Calculated properties

NiSbTe (P2$_{1}$3) by r2SCAN → density 8.02 g/cc, ΔE vs. competing phases 38 meV/atom, E$_{coh}$ 3.35 eV atom⁻¹, N(E$_{F}$) 0.47 per eV per atom
hexagonal CdLiBO$_{3}$ by r2SCAN → density 4.56 g/cc, ΔE vs. competing phases -19 meV/atom, E$_{coh}$ 5.04 eV atom⁻¹; vs experiment: density = 4.5 g/cm³ (hexagonal, single crystal)
Sr3Sc2O6 (R-3c) by r2SCAN → density 4.76 g/cc, ΔE vs. competing phases 25 meV/atom, E$_{coh}$ 6.15 eV atom⁻¹
NbCsB$_{2}$O$_{6}$ (Pmn2$_{1}$) by r2SCAN+rVV10 → density 3.94 g/cc, ΔE vs. competing phases -12 meV/atom, E$_{coh}$ 6.47 eV atom⁻¹
Sn$_{2}$KH (P3m1) by r2SCAN+rVV10 → density 4.14 g/cc, E$_{coh}$ 2.76 eV atom⁻¹
ZnPt$_{4}$Mg$_{3}$ (P4/mmm) by r2SCAN → density 12.61 g/cc, E$_{coh}$ 4.51 eV atom⁻¹, N(E$_{F}$) 0.204 per eV per atom
Rh2IrPd (R-3m) by r2SCAN → density 14.82 g/cc, ΔE vs. competing phases 36 meV/atom, E$_{coh}$ 5.51 eV atom⁻¹, N(E$_{F}$) 1.37 per eV per atom
KGeIO$_{6}$ (P312) by r2SCAN → density 4.20 g/cc, ΔE vs. competing phases 6 meV/atom, E$_{coh}$ 3.71 eV atom⁻¹
Au$_{4}$Cu$_{2}$K (P4/mmm) by PBE → density 10.65 g/cc, ΔE vs. competing phases 85 meV/atom, E$_{coh}$ 2.96 eV atom⁻¹, N(E$_{F}$) 0.26 per eV per atom
AcTe (Pm-3m) by r2SCAN+rVV10 → density 8.78 g/cc, ΔE vs. competing phases 100 meV/atom, E$_{coh}$ 4.84 eV atom⁻¹, N(E$_{F}$) 0.41 per eV per atom
Rh$_{17}$Ge$_{22}$ (I-42d) by r2SCAN → density 8.92 g/cc, ΔE vs. competing phases 14 meV/atom, E$_{coh}$ 5.03 eV atom⁻¹, N(E$_{F}$) 0.39 per eV per atom
beta-MnO$_{2}$ (P4$_{2}$/mnm) by r2SCAN+U → density 5.21 g/cc, ΔE vs. competing phases -71 meV/atom; vs experiment: density = 5.03 g/cm³ (pyrolusite, 298 K)
BaCuSb (P63/mmc) by PBE → density 6.04 g/cc, ΔE vs. competing phases -43 meV/atom, E$_{coh}$ 3.42 eV atom⁻¹, N(E$_{F}$) 0.09 per eV per atom
RuDySi (Pnma) by r2SCAN → density 9.12 g/cc, ΔE vs. competing phases 7 meV/atom, N(E$_{F}$) 0.74 per eV per atom
InNi$_{4}$La (Cmmm) by r2SCAN → density 8.55 g/cc, ΔE vs. competing phases 25 meV/atom, E$_{coh}$ 4.42 eV atom⁻¹, N(E$_{F}$) 0.50 per eV per atom
rock-salt ScSb (Fm-3m) by PBE → density 5.43 g/cc, ΔE vs. competing phases -168 meV/atom, E$_{coh}$ 4.35 eV atom⁻¹, N(E$_{F}$) 0.18 per eV per atom; vs experiment: cohesive energy = 774 kJ/mol (heats of formation)
AlLiSi (F-43m) by r2SCAN → density 1.99 g/cc, ΔE vs. competing phases -100 meV/atom, E$_{coh}$ 3.53 eV atom⁻¹
HfLuF$_{7}$ (P2$_{1}$) by r2SCAN → density 6.04 g/cc, ΔE vs. competing phases 14 meV/atom, E$_{coh}$ 6.08 eV atom⁻¹
Cd$_{3}$PCl$_{3}$ (P-3m1) by r2SCAN+rVV10 → density 4.40 g/cc, ΔE vs. competing phases 4 meV/atom, E$_{coh}$ 2.61 eV atom⁻¹; vs experiment: Cd3PCl3 (trigonal, P-3): density = 4.4 g/cm³ (powder, measured density)
ScZn$_{2}$CuS$_{4}$ (R3m) by r2SCAN → density 3.96 g/cc, ΔE vs. competing phases 84 meV/atom, E$_{coh}$ 3.99 eV atom⁻¹
LaLiTe$_{2}$ (I4$_{1}$/amd) by r2SCAN+rVV10 → density 5.18 g/cc, ΔE vs. competing phases 49 meV/atom, E$_{coh}$ 4.27 eV atom⁻¹
ZnNi$_{2}$Ge (P2$_{1}$) by r2SCAN → density 8.72 g/cc, ΔE vs. competing phases 16 meV/atom, E$_{coh}$ 3.91 eV atom⁻¹, N(E$_{F}$) 0.32 per eV per atom
ThLaN$_{2}$ (P6$_{3}$/mmc) by r2SCAN → density 9.21 g/cc, ΔE vs. competing phases 27 meV/atom, E$_{coh}$ 6.53 eV atom⁻¹, N(E$_{F}$) 0.37 per eV per atom
Ga$_{5}$IrHf$_{3}$ (P-62m) by r2SCAN → density 11.74 g/cc, ΔE vs. competing phases 17 meV/atom, E$_{coh}$ 5.13 eV atom⁻¹, N(E$_{F}$) 0.31 per eV per atom
β1-Ni$_{3}$Si by PBE → density 7.87 g/cc, ΔE vs. competing phases -20 meV/atom, E$_{coh}$ 5.16 eV atom⁻¹, N(E$_{F}$) 0.51 per eV per atom; vs experiment: density = 7.87 g/cm³
Rb2NaVO4 (P21/m) by r2SCAN → density 3.65 g/cc, ΔE vs. competing phases -26 meV/atom, E$_{coh}$ 4.70 eV atom⁻¹
kermesite (Sb$_{2}$OS$_{2}$) by r2SCAN+rVV10 → density 4.83 g/cc, ΔE vs. competing phases -5 meV/atom, E$_{coh}$ 3.62 eV atom⁻¹; vs experiment: density = 4.68 g/cm³ (kermesite)
HgZr$_{3}$ (Pm-3m) by r2SCAN → density 9.06 g/cc, ΔE vs. competing phases 62 meV/atom, E$_{coh}$ 4.53 eV atom⁻¹, N(E$_{F}$) 0.81 per eV per atom
BaPd2P2 (P4/mmm) by r2SCAN → density 6.54 g/cc, ΔE vs. competing phases -9 meV/atom, E$_{coh}$ 4.31 eV atom⁻¹, N(E$_{F}$) 0.21 per eV per atom
ThTe$_{2}$ (P4/nmm), non-spin-polarized by r2SCAN+rVV10 → density 8.35 g/cc, E$_{coh}$ 5.12 eV atom⁻¹
gunningite (ZnSO$_{4}$·H$_{2}$O) by r2SCAN+rVV10 → density 3.44 g/cc, ΔE vs. competing phases -25 meV/atom, E$_{coh}$ 4.10 eV atom⁻¹; vs experiment: density = 3.2 g/cm³ (monoclinic)
Ni$_{2}$Y$_{5}$Sb (I4/mcm) by r2SCAN → density 5.81 g/cc, ΔE vs. competing phases 9 meV/atom, E$_{coh}$ 4.61 eV atom⁻¹, N(E$_{F}$) 0.81 per eV per atom